BiYSe2 (R-3m) by r²SCAN+rVV10 -> magnetic moment 0.00 μB per atom
CdMg4Te5 (P3m1) by HSEsol -> magnetic moment 0.00 μB per atom
Ga2Sr3As4 (C2/c) by r²SCANh -> magnetic moment 0.00 μB per atom
Cu3SiTe4 (I-42m) by r²SCAN+rVV10 -> magnetic moment 0.00 μB per atom
Ti9SnO20 (C2/m) by r2SCAN -> magnetic moment 0.00 μB per atom
rhombohedral SmOF by r2SCAN (remark: 4f moments left out) -> magnetic moment 0.00 μB per atom
SnAu4Ag5 (P-1) by r2SCAN -> magnetic moment 0.00 μB per atom
Y3InO6 (R-3) by r²SCAN0 -> magnetic moment 0.00 μB per atom
CaAs2P (P-1) by HSE06 -> magnetic moment 0.00 μB per atom
NiGd6Te2 (P-62m) by r2SCAN -> magnetic moment 5.28 μB per atom
Sn2Hg2Sb3As (C2) by r²SCAN+rVV10 -> magnetic moment 0.00 μB per atom
TiSc2N3 (P-3m1) by r2SCAN -> magnetic moment 0.00 μB per atom
MoLiS2 (P-1) by r²SCAN+rVV10 -> magnetic moment 0.00 μB per atom
NaGeSbO5 (C2/c) by r²SCAN+rVV10 -> magnetic moment 0.00 μB per atom
WO3 (P21/c) by r²SCANh -> magnetic moment 0.00 μB per atom
AgCaSr (P21/c) by r2SCAN -> magnetic moment 0.00 μB per atom